DFT results

According to PET-OMat-S (machine-learned potential), intermetallic Co2CuAl3 in C2/m, No. 12 has an E_form of -0.22 eV per atom. At the GGA-PBE level, RbPbI2Br in P4/mmm, No. 123 (under 3 GPa pressure) shows an average electron effective mass of 0.13 m0. At the SevenNet-l3i5+D3(BJ) (machine-learned potential) level, yttrium scandium gallium nitride (YSc4GaN6) in P4mm, No. 99 (ε_[001] = +2%, uniaxial) shows a strain energy of 2.191 meV per atom and a uniaxial stress σ (positive in tension) of 2.821 GPa. According to DFT-LDA, zirconium molybdenum nitride (Zr3MoN4) in Cmmm, No. 65 (+1.5% [010] uniaxial strain, lateral dimensions fixed) has a density of states within about 0.2 eV of the Fermi energy of 0.311 states/eV per atom. At the DFT-LDA level, ScGe2SbTe5 in P3m1, No. 156 (-3% (0001) biaxial strain) shows a strain energy of 15.64 meV per atom and an avg. in-plane stress (+ = tension) of -3.078 GPa. According to revTPSS, La2RuAlO6 in I4/m (+1% biaxial strain in the (001) plane) has a computed E_g of 0.00 eV. At the GGA-PBE level, LaYB6C6 in R3m, No. 160 (+2% (0001) biaxial strain) shows a density of states within about 0.4 eV of the Fermi energy of 0.194 states/eV per atom. According to AM05, full-Heusler TaFe2Al has a computed E_g^dir of 0.240 eV. According to PET-OMAD-S (machine-learned potential), lutetium tantalum niobium oxide (Lu2TaNbO8) in Immm, No. 71 (ε_[001] = -1.2%, uniaxial) has a strain energy of 0.960 meV per atom and a uniaxial stress σ (positive in tension) of -2.076 GPa. According to GGA-PBEsol, A-type Y2O3 in P-3m1 has a computed E_g^dir of 4.533 eV. Measurements on Y2O3 (cubic, Ia-3) find a band gap of 5.6 eV. At the HSE06@PBE level, C3Si in P3m1, No. 156 shows a computed E_g^dir of 4.684 eV. At the GGA-PBEsol level, barium hafnium zirconium oxide (Ba2HfZrO6) in P4/mmm, No. 123 (ε_[110] = -1.5%, uniaxial) (remark: without LO-TO splitting) shows an ω_max(Γ) of 727 cm^-1. According to DFT-LDA, Ag in Fm-3m has a bulk elastic modulus of 132 GPa. When Ag (Fm-3m) is measured, the bulk modulus is 100.7 GPa (fcc). At the GGA-PBE level, B20 CoSi (+2% [001] uniaxial strain, lateral dimensions fixed) shows a strain energy of 4.517 meV per atom and a uniaxial stress σ (positive in tension) of 6.614 GPa. At the r2SCAN+rVV10 level, TaWS2Se2 in P3m1, No. 156 (+1.5% (0001) biaxial strain) shows a volume of 20.6 Å3/atom. According to GGA-PBEsol, PtNi3Ge2Si2 in Pm, No. 6 (+3% (001) biaxial strain) has a density of states within about 0.2 eV of the Fermi energy of 0.278 states/eV per atom, a strain energy of 17.16 meV per atom and an avg. in-plane stress (+ = tension) of 6.699 GPa. At the SevenNet-l3i5 (machine-learned potential) level, Ag2Ta8O21 in C2/m shows a polycrystalline shear modulus in the Voigt-Reuss-Hill approximation of 65.65 GPa, an isotropic Young's modulus in the Voigt–Reuss–Hill (VRH) scheme of 179.6 GPa, a ν_VRH of 0.368, an aggregate compressional wave velocity V_P of 5.850 km/s, a speed of sound (shear waves, polycrystal) of 2.675 km/s and a θ_D from elastic constants of 395.7 K. According to GGA-PBEsol, Cs2SnGeCl6 in P4/mmm, No. 123 has a volume of 31.0 Å3/atom. According to revPBE+D3(BJ), Li2BaMgP2O8 in P-3, No. 147 (remark: doubtful) has a harmonic mean of the directional hole effective masses of 3.177 m0. According to DFT-LDA, an ultrathin sheet of tantalum chromium selenide (Ta3CrSe8) (remark: doubtful) has a highest spin moment of any atom of 1.584 μ_B. According to LAK, a sheet of HgPSeS2 (on the lattice of HgSbSeS2) has a computed E_g of 2.24 eV. At the GGA-PBE level, intermetallic LuCoSn4 in Cmmm, No. 65 shows a unit-cell parameter a of 4.375 Å, a lattice parameter b of 28.57 Å and a lattice constant c of 4.387 Å. According to GGA-PBE, SnGe3 in P63mc (-1.5% uniaxial strain along [0001]) has a volume of 26.6 Å3/atom. According to DFT-LDA, indium gallium aluminum phosphide (InGa2AlP4) in Cm, No. 8 has a volume of 21.2 Å3/atom. At the PET-OMat-S (machine-learned potential) level, intermetallic LaHg5 in P6/mmm, No. 191 (remark: doubtful: it relaxed to a cell whose proportions differ from the given one's by over 8%) shows an E_form of -0.15 eV per atom. According to GGA-PBEsol, ordered Si0.5Sn0.5 in F-43m, No. 216 has an energy per atom referenced to the R3m structure of -8.00 meV per atom. According to r2SCAN meta-GGA, zinc-blende BN (ε_[111] = -1.5%, uniaxial) has a strain energy of 4.456 meV per atom and a uniaxial stress σ (positive in tension) of -15.72 GPa. At the GGA-PBEsol level, ordered AlAs0.5Sb0.5 in R3m, No. 160 (ε_[11-20] = +2%, uniaxial) shows a lowest optical phonon frequency at Γ (imaginary shown as negative) of 55.32 cm^-1. According to PBE+D3, indium gallium oxide (InGaO3) in R3c, No. 161 (remark: doubtful: it includes the strain energy of another functional's geometry) has an E_form of -1.70 eV per atom. According to GGA-PBEsol, a sheet of PbO (on the lattice of SnO) has an EA of 1.83 eV. At the DFT-LDA level, ordered WS1.5Se0.5 in Pmn21, No. 31 shows a computed E_g of 0.92 eV. At the r2SCAN meta-GGA level, Ru2IrNiSi8 in P2/m (-1% biaxial strain in the (001) plane) shows a volume of 14.4 Å3/atom.